Computed values

r²SCAN fit to orders, mean field predicts that AgMn$_{2}$Li$_{4}$As$_{3}$ [Imm2] (transition: Curie) has a mean-field Curie temperature from energy mapping of 1226 K.
r²SCAN+U fit to orders, mean field predicts that NiF$_{3}$ [R$\bar{3}$] has a mean-field Curie temperature from energy mapping of 98 K.
r²SCAN+U+rVV10 fit to orders, mean field gives CrCsBrCl$_{2}$ [P4/mbm] a mean-field Curie temperature from energy mapping of 319 K.
r²SCAN+U fit to orders, mean field gives La2NiCrO6 [P21/c] a mean-field Curie temperature from energy mapping of 120 K.
r²SCAN+U fit to orders predicts that MnOF [P4$_{1}$2$_{1}$2] (transition: Curie) has a mean-field Curie temperature from energy mapping of 182 K, a Curie–Weiss temperature Θ$_{CW}$ from exchange parameters fitted to magnetic orderings of 182 K, a width of the magnon spectrum from mapping the energies of magnetic orders onto a spin model of 36 meV and a spin-wave stiffness constant from a fit to the energies of magnetic configurations of 43 meV Å².
r²SCAN+U fit to orders, mean field gives MnCoNiF$_{6}$ [P$\bar{3}$1c] (transition: Curie) a mean-field Curie temperature from energy mapping of 125 K.
r²SCAN+U fit to orders, mean field gives UMnSr$_{2}$O$_{6}$ [R$\bar{3}$] a mean-field Curie temperature from energy mapping of 44 K.
r²SCAN+U fit to orders, mean field gives Mn2TiTcO6 [#146] (transition: Curie) a mean-field Curie temperature from energy mapping of 525 K.